Computed values

At the transition-state theory on optB88-vdW//r²SCAN+rVV10 level, the reaction N-H* + RuCp2 → N-Ru(C5H5)* + CpH (RuCp2 = bis(cyclopentadienyl)ruthenium) at a full inhibitor layer of acetylacetone (enol) (bound by Hacac + NH2* → C5H7O2* + NH3; 3.4 per nm²) on a-Si<sub>3</sub>N<sub>4</sub> slab terminated by NH<sub>2</sub> (4.3 nm⁻²) and NH (4.3 nm⁻²) (10 Pa gas pressure, 1.16 nm² cell) (remark: not checked against measurements; from a constrained structure, not a true saddle; its edge-sharing tetrahedra may be unusually reactive; one patch of a glass that a learned potential made; the final products' energy is unknown; the slab has a lower form; with estimated vibrations) shows a log10(r<sub>net</sub> / s⁻¹) per site at 150 °C, competing reactions neglected of -65.4, a log10(r<sub>net</sub> / s⁻¹) per site at 250 °C, competing reactions neglected of -53.0 and a log10(r<sub>net</sub> / s⁻¹) per site at 350 °C, competing reactions neglected of -44.6.
According to transition-state theory on rev-vdW-DF2//r²SCAN+rVV10, the reaction [Cl]* + Ru(EtCp)2 → EtCp* + [Cl]Ru(EtCp) (Ru(EtCp)2 = bis(ethylcyclopentadienyl)ruthenium) at a full inhibitor layer of trichloro(propyl)silane (bound by Si(nPr)Cl3 → SiC3H7Cl2* + Cl*; 1.7 per nm²), less one molecule per cell, on clean TiN(100) (10 Pa gas pressure, 1.78 nm² cell) (remark: not checked against measurements; no saddle was found; the products lie above the transition state; with estimated vibrations) has a log10(r<sub>net</sub> / s⁻¹) per site at 150 °C, competing reactions neglected of -33.7, a log10(r<sub>net</sub> / s⁻¹) per site at 250 °C, competing reactions neglected of -25.3 and a log10(r<sub>net</sub> / s⁻¹) per site at 350 °C, competing reactions neglected of -20.8.
At the transition-state theory on rev-vdW-DF2//r²SCAN+rVV10 level, the reaction [C2H5O]* + HfCl4 → Cl* + [C2H5O]HfCl3 at a full inhibitor layer of ethanol (bound by EtOH + OH* → C2H5O* + H2O; 4.7 per nm²) on amorphous Ta<sub>2</sub>O<sub>5</sub> film surface with an areal OH density of 4.7/nm² (10 Pa gas pressure, 1.27 nm² cell) (remark: not checked against measurements; from a constrained structure, not a true saddle; in the adsorbed product the ligand only bridges to the surface; one patch of a glass that a learned potential made; the products lie above the transition state; the slab has a lower form; the top may be a constrained point on the way into the layer; with estimated vibrations) shows a log10(r<sub>net</sub> / s⁻¹) per site at 150 °C, competing reactions neglected of -0.3, a log10(r<sub>net</sub> / s⁻¹) per site at 250 °C, competing reactions neglected of -0.3 and a log10(r<sub>net</sub> / s⁻¹) per site at 350 °C, competing reactions neglected of -0.3.
At the transition-state theory on rev-vdW-DF2//r²SCAN+rVV10 level, the reaction Ru(tmm)(CO)3 → C7H5O3Ru* + H* (by C-H scission; Ru(tmm)(CO)3 = tricarbonyl(trimethylenemethane)ruthenium) at a full inhibitor layer of butanal (bound by butanal → C4H7O* + ½ H2; 5.9 per nm²), less one molecule per cell, on bare Mo(110) (1.54 nm² cell, gas at 10 Pa) (remark: not checked against measurements; an unconfirmed saddle; the inhibitors move aside, over an unknown barrier; with estimated vibrations) shows a log10(r<sub>net</sub> / s⁻¹) per site at 150 °C, competing reactions neglected of -23.2, a log10(r<sub>net</sub> / s⁻¹) per site at 250 °C, competing reactions neglected of -19.4 and a log10(r<sub>net</sub> / s⁻¹) per site at 350 °C, competing reactions neglected of -16.7.
According to transition-state theory on optB88-vdW//r²SCAN+rVV10, the reaction O-[C4H12NSi]* + MoOCl4 → O-MoCl4(O[C4H12NSi])* at a full inhibitor layer of bis(dimethylamino)dimethylsilane (bound by SiMe2(NMe2)2 + H* → SiC4H12N* + C2H7N; 2.1 per nm²), less one molecule per cell, on amorphous SiO<sub>2</sub> film surface with an areal OH density of 4.1/nm² (10 Pa gas pressure, 1.45 nm² cell) (remark: not checked against measurements; one patch of a glass that a learned potential made; the adsorbed precursor is ionized, so this holds only at about one per cell; the product can fall back, so it assumes a further step that takes 1 s; the reference layer relaxed to a lower form; the slab has a lower form; with estimated vibrations) has a log10(r<sub>net</sub> / s⁻¹) per site at 250 °C, competing reactions neglected of -13.4, a log10(r<sub>net</sub> / s⁻¹) per site at 400 °C, competing reactions neglected of -12.4 and a log10(r<sub>net</sub> / s⁻¹) per site at 550 °C, competing reactions neglected of -12.5.
According to transition-state theory on ωB97M-V//r²SCAN+rVV10, the reaction O-[C3H9Si]* + Mo(MeCp)(CO)2(NO) → O-Mo(CO)2(NO)* + [C3H9Si]MeCp (Mo(MeCp)(CO)2(NO) = dicarbonyl(methylcyclopentadienyl)(nitrosyl)molybdenum) at a full inhibitor layer of (dimethylamino)trimethylsilane (bound by SiMe3(NMe2) + H* → SiC3H9* + C2H7N; 2.7 per nm²), less one molecule per cell, on amorphous Al2O3 with 7.2 OH per nm² (1.11 nm² cell, gas at 10 Pa) (remark: not checked against measurements; one patch of a glass that a learned potential made; the slab has a lower form; with estimated vibrations) has a log10(r<sub>net</sub> / s⁻¹) per site at 150 °C, competing reactions neglected of -32.9, a log10(r<sub>net</sub> / s⁻¹) per site at 250 °C, competing reactions neglected of -27.1 and a log10(r<sub>net</sub> / s⁻¹) per site at 350 °C, competing reactions neglected of -23.2.
According to transition-state theory on optB88-vdW//r²SCAN+rVV10, the reaction RuCp2 → C10H9Ru* + H* (by C-H scission; RuCp2 = bis(cyclopentadienyl)ruthenium) at a full inhibitor layer of acetylacetone (enol) (bound by Hacac → C5H7O2* + ½ H2; 2.7 per nm²), less one molecule per cell, on bare Cu(111) (1.48 nm² cell, gas at 10 Pa) (remark: not checked against measurements; assumes that the H is carried off; the inhibitors move aside, over an unknown barrier; with estimated vibrations) has a log10(r<sub>net</sub> / s⁻¹) per site at 150 °C, competing reactions neglected of -4.7, a log10(r<sub>net</sub> / s⁻¹) per site at 250 °C, competing reactions neglected of -3.5 and a log10(r<sub>net</sub> / s⁻¹) per site at 350 °C, competing reactions neglected of -2.9.
At the transition-state theory on r²SCAN+rVV10 level, the reaction O-H* + Hf(MeCp)2Me(OMe) → O-Hf(MeCp)2Me* + MeOH (Hf(MeCp)2Me(OMe) = methoxo(methyl)bis(methylcyclopentadienyl)hafnium) on Cu2O(100) with 5.6 bridging OH per nm² (a model of copper's native oxide) (1.43 nm² cell, gas at 10 Pa) (remark: this method missed its lab check on sticking probabilities) shows a log10(r<sub>net</sub> / s⁻¹) per site at 150 °C, competing reactions neglected of 3.3, a log10(r<sub>net</sub> / s⁻¹) per site at 250 °C, competing reactions neglected of 1.9, a log10(r<sub>net</sub> / s⁻¹) per site at 350 °C, competing reactions neglected of 0.9 and a log10(r<sub>net</sub> / s⁻¹) per site at 450 °C, competing reactions neglected of 0.2.
At the transition-state theory on r²SCAN+rVV10 level, the reaction MoOF4 → MoF4* + O* at a full inhibitor layer of acetic acid (bound by AcOH → C2H3O2* + ½ H2; 7.4 per nm²), less one molecule per cell, on bare W(110) (1.48 nm² cell, gas at 10 Pa) (remark: not checked against measurements; the inhibitors move aside, over an unknown barrier; the product can fall back, so it assumes a further step that takes 1 s; with estimated vibrations) shows a log10(r<sub>net</sub> / s⁻¹) per site at 250 °C, competing reactions neglected of 3.9, a log10(r<sub>net</sub> / s⁻¹) per site at 400 °C, competing reactions neglected of 3.3 and a log10(r<sub>net</sub> / s⁻¹) per site at 550 °C, competing reactions neglected of 1.3.
At the transition-state theory on optB88-vdW//r²SCAN+rVV10 level, the reaction [C4H10O3Si]H* + HfCp(NMe2)3 → [C4H10O3Si]Hf(C5H5)(NMe2)2* + HNMe2 (HfCp(NMe2)3 = (cyclopentadienyl)tris(dimethylamido)hafnium) at a full inhibitor layer of butyltrihydroxysilane (bound by Si(nBu)(OH)3 + OH* → SiC4H11O3* + H2O; 4.2 per nm²) on amorphous HfO<sub>2</sub> film surface with an areal OH density of 6.7/nm² (10 Pa gas pressure, 1.19 nm² cell) (remark: not checked against measurements; from a constrained structure, not a true saddle; one patch of a glass that a learned potential made; the reference layer relaxed to a lower form; the separated products may be too high; with estimated vibrations) shows a log10(r<sub>net</sub> / s⁻¹) per site at 150 °C, competing reactions neglected of -2.5, a log10(r<sub>net</sub> / s⁻¹) per site at 250 °C, competing reactions neglected of -3.4 and a log10(r<sub>net</sub> / s⁻¹) per site at 350 °C, competing reactions neglected of -4.0.
At the transition-state theory on r²SCAN+rVV10 level, the reaction HfCl4 → HfCl3* + Cl* at a full inhibitor layer of butylamine (bound by BuNH2 → C4H10N* + ½ H2; 2.5 per nm²) on clean Ru(0001) (10 Pa gas pressure, 1.57 nm² cell) (remark: not checked against measurements; the inhibitors move aside, over an unknown barrier; with estimated vibrations) shows a log10(r<sub>net</sub> / s⁻¹) per site at 150 °C, competing reactions neglected of 4.2, a log10(r<sub>net</sub> / s⁻¹) per site at 250 °C, competing reactions neglected of 4.1 and a log10(r<sub>net</sub> / s⁻¹) per site at 350 °C, competing reactions neglected of 4.1.
According to transition-state theory on ωB97M-V//r²SCAN+rVV10, the reaction Ru(dmbd)(CO)3 → Ru(dmbd)(CO)2* + CO (Ru(dmbd)(CO)3 = tricarbonyl(2,3-dimethylbutadiene)ruthenium) on hydroxylated monoclinic ZrO<sub>2</sub>(-111) with 4.5 bridging OH nm⁻² (10 Pa gas pressure, 1.33 nm² cell) (remark: r2SCAN+rVV10 missed its lab check on sticking probabilities) has a log10(r<sub>net</sub> / s⁻¹) per site at 150 °C, competing reactions neglected of -8.2, a log10(r<sub>net</sub> / s⁻¹) per site at 250 °C, competing reactions neglected of -7.1, a log10(r<sub>net</sub> / s⁻¹) per site at 350 °C, competing reactions neglected of -6.2 and a log10(r<sub>net</sub> / s⁻¹) per site at 450 °C, competing reactions neglected of -5.6.
At the transition-state theory on optB88-vdW//r²SCAN+rVV10 level, the reaction MoCl5 → MoCl4* + Cl* at a full inhibitor layer of acetic acid (bound by AcOH → C2H3O2* + H*; 3.2 per nm²) on bare C54-TiSi2(001) (1.57 nm² cell, gas at 10 Pa) (remark: not checked against measurements; an unconfirmed saddle; other bonds change too; the slab has a lower form; with estimated vibrations) shows a log10(r<sub>net</sub> / s⁻¹) per site at 250 °C, competing reactions neglected of 4.1, a log10(r<sub>net</sub> / s⁻¹) per site at 400 °C, competing reactions neglected of 4.1 and a log10(r<sub>net</sub> / s⁻¹) per site at 550 °C, competing reactions neglected of 3.8.
According to transition-state theory on optB88-vdW//r²SCAN+rVV10, the reaction Ru(tmm)(CO)3 → Ru(tmm)(CO)2* + CO* (Ru(tmm)(CO)3 = tricarbonyl(trimethylenemethane)ruthenium) at a full inhibitor layer of 3-hexyne (bound by hexyne → C6H9* + ½ H2; 3.4 per nm²) on bare Co(0001) (1.47 nm² cell, gas at 10 Pa) (remark: not checked against measurements; from a constrained structure, not a true saddle; the top may be a constrained point on the way into the layer; with estimated vibrations) has a log10(r<sub>net</sub> / s⁻¹) per site at 150 °C, competing reactions neglected of -23.7, a log10(r<sub>net</sub> / s⁻¹) per site at 250 °C, competing reactions neglected of -19.7 and a log10(r<sub>net</sub> / s⁻¹) per site at 350 °C, competing reactions neglected of -16.8.
According to transition-state theory on optB88-vdW//r²SCAN+rVV10, the reaction [C4H9O3P]H* + Ru(EtCp)2 → [C4H9O3P]Ru(EtCp)* + EtCpH (Ru(EtCp)2 = bis(ethylcyclopentadienyl)ruthenium) at a full inhibitor layer of butylphosphonic acid (bound by BuPO3H2 + OH* → PC4H10O3* + H2O; 3.4 per nm²) on amorphous TiO2 with 4.1 OH per nm² (1.46 nm² cell, gas at 10 Pa) (remark: not checked against measurements; one patch of a glass that a learned potential made; with estimated vibrations) has a log10(r<sub>net</sub> / s⁻¹) per site at 150 °C, competing reactions neglected of -19.9, a log10(r<sub>net</sub> / s⁻¹) per site at 250 °C, competing reactions neglected of -16.4 and a log10(r<sub>net</sub> / s⁻¹) per site at 350 °C, competing reactions neglected of -14.0.